crystal; symmetry; functional; result
rhombohedral CuKRb₄Sb₂; R3̄m; r²SCAN+rVV10; average volume per atom 38.4 Å³ per atom
Y2Pt4In3Sn; P-4m2; r2SCAN meta-GGA; "modulus of rigidity 27.8 GPa; tensile modulus 77.4 GPa; ν 0.39; calculated density 11 g/cm³; bulk modulus 118 GPa; elastic anisotropy (universal index) 0.57"
tetragonal GaAuMn₂; P4/mmm; r2SCAN meta-GGA; compression modulus 106 GPa
C40 TaGe₂; -; r2SCAN meta-GGA; "principal component of the electric field gradient at the tantalum site 4.94 ×10²¹ V/m²; asymmetry parameter η of the Ta EFG tensor 0.56; absolute value of the nuclear quadrupole coupling constant of tantalum 379 MHz; highest zero-field quadrupole resonance frequency of the Ta nuclei 78.5 MHz; principal component of the electric field gradient at the germanium site -9.30 ×10²¹ V/m²; asymmetry parameter η of the Ge EFG tensor 0.64"
monoclinic Ca₂SiO₄; C2; r²SCAN shifted to the HSE06 gap; "threshold energy for direct absorption of 1 per micrometer 6.49 eV; calculated absorption onset relative to the band gap 0.62 eV; threshold energy for direct absorption of 10 per micrometer 7.25 eV; direct contribution to the absorption coefficient at 589 nm 0.00 per μm; ideal PCE at 0.5 μm absorber thickness (direct transitions only) 0.0 %"
tetragonal IrRuMn₆; P4/m; r2SCAN meta-GGA; "Mn 3d partial density of states at the Fermi level per eV per Mn atom 0.49; Ru 4d partial density of states at the Fermi level per eV per Ru atom 0.50; Ir 5d partial density of states at the Fermi level per eV per Ir atom 0.29"
monoclinic Fe₂SrCl₈; C2/c; r²SCAN+U+rVV10; "number of electrons in occupied 3d states per Fe atom 5.8; iron 3d band centre (filled states only, valence band top at zero) -5.16 eV; number of electrons in occupied 3p states per Cl atom 5.6; chlorine 3p band centre (filled states only, valence band top at zero) -1.46 eV"
monoclinic NH₄HCO₂; Pc; HSE06 hybrid DFT; "calculated E_g (direct) 6.46 eV; calculated energy gap including spin-orbit interaction 6.39 eV"
monoclinic GaZn₈Cu₂; C2/m; r2SCAN meta-GGA; "real part of the dielectric function at 633 nm -22; imaginary dielectric function ε_2(633 nm) 44"
Mg2GeSe4; I-42m; r²SCAN+rVV10; average volume per atom 27.1 Å³ per atom
tetragonal NiTaHf₂; P4/mmm; r2SCAN meta-GGA; "mean Hf Bader volume 15.4 Å³; mean Ta Bader volume 23.2 Å³; mean Ni Bader volume 17.6 Å³"
tetragonal InMg₂SrSi; I4mm; r2SCAN meta-GGA; "number of electrons in occupied 5s states per In atom 1.5; occupied In 5s band center relative to the Fermi level -5.98 eV; number of electrons in occupied 5p states per In atom 3.3; occupied In 5p band center relative to the Fermi level -2.10 eV; number of electrons in occupied 3p states per Si atom 4.0; occupied Si 3p band center relative to the Fermi level -2.47 eV"